Simulation summary

Ho2IrGe (P21/m, #11) / r2SCAN (remark: 4f moments left out) / net magnetization: 0.0 μB per atom
Zr3CoN (Cmcm) / r2SCAN (remark: the magnetic order is undecided) / net magnetization: 0.2 μB per atom
WTc2As12 (C2/c, #15) / r2SCAN / net magnetization: 0.0 μB per atom
Ag8CoSn3Te4S8 (Fmm2, #42) / r2SCAN+rVV10 / net magnetization: 0.1 μB per atom
NaLiMn2Fe4(PO4)6 (P1) / r2SCAN+U / net magnetization: 0.0 μB per atom
Ca3Au4Ga7 (Immm) / r2SCAN / net magnetization: 0.0 μB per atom
Ag2GaBO4 (I-4) / r2SCAN / net magnetization: 0.0 μB per atom
Sr2Zn3As2O2 (I4/mmm) / HSE06 / net magnetization: 0.0 μB per atom
Cu15Al4Sn (P4/m) / r2SCAN / net magnetization: 0.0 μB per atom
KAuCd3 (I4mm, #107) / r2SCAN / net magnetization: 0.0 μB per atom
Zr2TaGe2 (P4/mbm) / r2SCAN+rVV10 / net magnetization: 0.0 μB per atom
Ag2Al2Te3S (C2, #5) / r2SCAN+rVV10 / net magnetization: 0.0 μB per atom